a-InGaZnO4 at a low density of 5.53 g/cm³, In atom (neighbours O at 2.06, 2.07, 2.11 and 2.38 Å; H at 1.99 Å; nearest metal Zn at 3.21 Å; 1.99 Å from the defect) at interstitial H (charge -1; as H on metal; nearest metals In at 2.0 Å, In at 2.0 Å, Zn at 2.4 Å, Zn at 2.9 Å and In at 3.1 Å) by LAK on r2SCAN geometries (remark: such values missed their lab check, which had only other elements; a learned potential made the glass; usually not the lowest form at this charge) → C_Q(¹¹⁵In) -254 MHz, electric field gradient asymmetry parameter 0.70